(0001) surface of β-Si3N4 covered by 6.0 NH2 and 6.0 NH per nm², reaction N-H* + HfI4 → N-HfI3* + HI (first ligand exchange), 1.50 nm² slab cell by ωB97M-V//r2SCAN+rVV10 (remark: not checked against measurements) -> reactant adsorption energy (negative if bound) -1.36 eV
Si(100)-(2×1), with one H on each dimer atom, etch step F(g) → F (on its neighbour Si), with the surface's Si-Si parted (the first reaction of F• near the Si-Si back bond of (*Si)2(*SiH)SiF), 1.18 nm² cell by r2SCAN+rVV10 (remark: this method missed its lab check on barriers; another bond may react more easily; no saddle was found; semilocal DFT tends to lower or remove radicals' barriers) -> barrier height measured from the initial state of the reaction path 0.00 eV
AlH–N(CH3)3 bond cleavage in adsorbed AlH(N(CH3)3), leaving AlH* and N(CH3)3*, on the Al/Ru-terminated (110) surface of RuAl by RPBE//rev-vdW-DF2 -> forward activation barrier from the adsorbed reactant 1.11 eV
CH3CNCH3 adsorbed on Ni/Si-terminated NiSi(010) (axes b < a < c) by rev-vdW-DF2 -> net atoms-in-molecules (AIM) charge of the adsorbate -0.93 e, Δφ on adsorption at 1.16 nm² per adsorbate -0.97 eV, highest harmonic wavenumber of the adsorbate 3025 1/cm
gallium nitride, complex formed by an aluminum substitutional on gallium and a lithium substitutional on gallium, charge -1, spin 1/2, about C1 symmetry, nucleus: Ga with 4 N at 1.93 to 1.96 Å, 1.94 Å from the atom with the most spin, the higher in isotropic coupling's size of 2 such by r2SCAN on HSE06 geometries -> ⁶⁹Ga quadrupole coupling constant 14.8 MHz, Voronoi spin population of the atom -0.007 electrons
reaction OH* → H* + O* on Ru/Si-terminated CsCl-type RuSi(110) precovered with 13.4 O per nm², simulation cell of 0.97 nm² in the surface plane by rev-vdW-DF2 (remark: this method missed its lab check on clean surfaces' barriers; the layer has a lower arrangement that the search missed; the barrier may be too high, as the path starts above the reactants' lowest state; the surface itself rearranges; counts from the reactant's rearranged layer; the top may be too high, as its layer is in a higher form than the reactant's; may include a further rebuilding of the surface) -> ETS(covered) − ETS(clean), both relative to the gas phase 0.34 eV
a-InGaZnO (In:Ga:Zn = 4:1:1), O atom (bonded to 1 In and 3 Zn at 1.94 to 2.16 Å), pristine structure from quench run 6 by r²SCAN (remark: such values missed their lab check; a learned potential made the glass) -> C_Q(¹⁷O) 2.49 MHz, electric field gradient asymmetry parameter 0.51
rhombohedral barium titanate, bromine substitutional on oxygen by HSE06 (remark: this method missed its lab check on levels) -> ZPL energy for hole capture by the 0 charge state 3.96 eV, lattice reorganization energy λ (h⁺ capture, initial q = 0) 1.11 eV, mean phonon energy ħω for hole capture at q = 0 73 meV, HR factor S, lower limit (h⁺ capture, charge state 0) 15.2, crossing-point barrier for nonradiative multiphonon hole capture by the center in charge state 0 1.85 eV, emission maximum assuming radiative hole capture by a center of charge 0 2.86 eV
baddeleyite-type hafnium oxide, complex formed by a lanthanum substitutional on hafnium and a zirconium substitutional on hafnium, overall spin moment 1 μB when the defect charge is 0, 0 μB when it is -1 by DD-r2SCAN (remark: such values missed their lab check) -> Eem for electron capture at q = 0 (vertical, if radiative) 3.75 eV
amorphous Al2O3 on amorphous In3GaZn2O8, O atom (bonded to 1 Zn at 1.88 Å, 1 Ga at 1.92 Å and 1 In at 2.05 Å; 1.7 Å from the defect's centre; 5.9 Å into the amorphous In3GaZn2O8 from the interface) at an O vacancy (charge +2; 6.8 Å into the amorphous In3GaZn2O8 from the interface) in a stack by HSE06 (remark: one small model of the interface; includes a wider rearrangement of the stack; an unsure alignment) -> ground-state O partial charge from intrinsic atomic orbitals -0.97 e
gaseous Ru(NH2)(hfac)(CO)2, name: amidodicarbonyl(hexafluoroacetylacetonato)ruthenium by binary-encounter-Bethe (BEB) theory on G0W0 levels//ωB97X-D3(BJ) (remark: not checked against measurements) -> σ_max (total electron-impact ionization) 32.1 Å², E(σ_max) for electron-impact ionization 98 eV
amorphous ZrO2 between TiN(001) electrodes with 5.2 more O per nm², Ti atom (bonded to 5 N at 2.03 to 2.16 Å and 1 O at 2.19 Å; bonded to the added O; 2.1 Å into the electrode from the electrode's outer plane) at O on N's site (4.3 Å into the electrode from the electrode's outer plane) in a stack by r2SCAN ΔSCF (remark: atoms' shifts narrowly missed their lab check; one small model of the interface) -> Fermi-level-referenced Ti 2p3/2 binding energy (calibrated with one measured line) 455.42 eV, Ti 2p core-electron binding energy (CEBE) minus its mean inside the electrode without the defect 0.34 eV
α-cristobalite SiO2(101) with 4.9 single silanols per nm², band of the O-H stretch of weakly hydrogen-bonded OH bonded to Si (the higher in wavenumber of 2 such; 3 modes per cell) at the reacting site before the step O-H* + Hf(OiPr)4 → O-Hf(OiPr)3* + iPrOH, 1.6 nm² cell by rev-vdW-DF2 (remark: such values missed their lab check in r2SCAN+rVV10) -> intensity-weighted average harmonic wavenumber 3622 1/cm
Sb-substituted InGaZnO4 (R3m, 25% of the Ga sublattice, 3.1×10²¹ cm⁻³), Ga and Zn on separate crystal planes, periodically arranged neutral dopants, cell fixed to the undoped r2SCAN one, site point group m, spin-orbit interaction omitted by HSE06 on r2SCAN geometries (remark: not checked against measurements) -> computed ⟨E⟩ − E_VBM of the Sb p gap level 0.58 eV, computed lower bound of the Sb p defect band in the gap, referenced to the VB edge 0.48 eV, computed top of the Sb p level in the gap, above the valence band edge 0.65 eV, fractional occupation of the Sb p impurity level within the gap 100 %, Sb localization of the in-gap Sb-p level 31 %
zinc oxide, complex formed by a sodium substitutional on zinc and a lithium interstitial defect, charge 0, Cs symmetry, local vibrational mode: the highest of 2 by HSE06 at r2SCAN's lattice (remark: its lab check passed, but had no case like this; the structure may be metastable in r2SCAN) -> harmonic vibrational frequency 666 1/cm
bare Ni(111), ordered monolayer of the amine C18H39N (R-NH2 → RNH2*, R = octadecyl), 4.81 molecules per nm², 1 per cell by rev-vdW-DF2 (remark: this kind of calculation missed its lab check; such changes were mostly too negative) -> ΔWF upon coating -3.15 eV
a-InGaZnO (In:Ga:Zn = 1:1:2), Ga atom (with a share of the trapped electrons; neighbours O at 1.89, 1.91 and 1.92 Å; nearest metal Zn at 2.45 Å; 3.36 Å from the defect) at interstitial H (charge -1; as a hydroxyl; nearest metals Zn at 2.5 Å, Zn at 2.6 Å, Ga at 2.7 Å, In at 2.9 Å and Zn at 3.0 Å) by LAK ΔSCF on r2SCAN geometries (remark: not checked against measurements; a learned potential made the glass; metals trap two of the electrons, and in HSE06 such forms are almost never as stable as charge +1; includes a lasting rearrangement of the glass; without the cell's charged background, about 0.2 eV higher per unit of positive charge) -> EB(Ga 2p) − ⟨EB(Ga 2p, defect-free film)⟩ -0.64 eV
amorphous GaZnO_x (Ga/Zn = 1/2), O atom (bonded to 4 Zn; 3.83 Å from the defect) at interstitial H (charge -1; as H on metal; nearest metals Zn at 1.6 Å, Zn at 1.6 Å, Ga at 3.0 Å, Zn at 3.5 Å and Zn at 3.6 Å) by LAK on r2SCAN geometries (remark: such values missed their lab check; a learned potential made the glass; usually not the lowest form at this charge; includes a lasting rearrangement of the glass) -> C_Q(¹⁷O) 0.91 MHz
elementary step CH2OH* → HCHO* + H* on the Al/Cu-terminated η2-CuAl(001) surface, with cell axes ordered b < c < a by harmonic transition-state theory on RPBE//rev-vdW-DF2 -> log₁₀ of the forward rate constant kf (s⁻¹) at 200 °C 7.2, log₁₀ of the forward rate constant kf (s⁻¹) at 300 °C 8.2, log₁₀ of the forward rate constant kf (s⁻¹) at 400 °C 9.0, log10 of the reverse rate constant in s⁻¹ at 300 °C, per site at unit coverages 3.4
SiO2/Si(001) interface, Si atom (bonded to 3 Si at 2.35 to 2.45 Å; 0.0 Å from the defect's centre; 0.5 Å into the Si from the interface) at a Si dangling bond (backed by three Si) (charge -1; 0.5 Å into the Si from the interface) in a stack by PBEsol ΔSCF on HSE06 geometries (remark: atoms' shifts narrowly missed their lab check; one small model of the interface; the frozen core made Si's shifts 12% too large in test molecules) -> ΔEB(Si 2p) referenced to the mean EB inside the Si without the defect -1.23 eV, Si 2p initial-state shift with respect to the average binding energy in the interior of the silicon without the defect -1.17 eV, Si 2p BE shift due to core-hole screening, relative to the mean line inside the Si in the absence of the defect -0.06 eV
IrO2 [P42/mnm], Ar trapped at a vacancy of O by PBEsol on rescaled r2SCAN geometries (remark: not checked against measurements) -> log₁₀(N_vac/N_host) for a trapped Ar fraction of 0.5 at T = 100 °C -50.2, log₁₀(N_vac/N_host) for a trapped Ar fraction of 0.5 at T = 400 °C -28.2, log₁₀(N_vac/N_host) for a trapped Ar fraction of 0.5 at T = 800 °C -18.0
HZO [Pc, No. 7], complex formed by an yttrium substitutional on zirconium and a hydrogen interstitial defect, total magnetic moment 1 μB for q = -1 and 0 μB for q = -2, metastable configuration at q = -1 by HISS (remark: one charge is never the lowest (negative U); such barriers missed their lab check, and real ones can be far lower) -> classical thermal barrier for electron capture from the 1D configuration-coordinate model, starting charge state -1 0.07 eV, electron capture barrier from Marcus theory (initial charge state -1) 0.15 eV
In dangling-bond defect (2 As + 2 O backbonds) at the Al2O3/InAs(001) interface with In termination, 1.0 Å into the InAs from interface 1, the upper cation-terminated (001) face of InAs against Al2O3, total charge 0, reaction: In-H → bare In + H in a nearby bond by HSE06 + transition-state theory with a kT/h prefactor (remark: one path at one site in one model; the bonds that change differ from those named; an end point may not be fully relaxed; more than one step, with one saddle converged; the path dips below its start; HSE06 and r2SCAN have different tops; not checked against measurements) -> log10 of the zero-point-energy-corrected forward reaction frequency in Hz (s⁻¹) at 125 °C 1.1, log10 of the zero-point-energy-corrected forward reaction frequency in Hz (s⁻¹) at 400 °C 6.2
molybdenum mononitride [Pnma, No. 62], V_N–F complex, F coordination: 6 Mo + 2 N, incl. E_f of the N vacancy, μ_F from F2(g), μ_N from elemental N by r2SCAN+rVV10 on rescaled r2SCAN geometries (remark: not checked against measurements; the defect's cell may have distorted, which slightly raises its energy) -> dissolution energy neglecting zero-point vibrations 0.04 eV, energy of dissolution (r2SCAN ZPVE included) 0.07 eV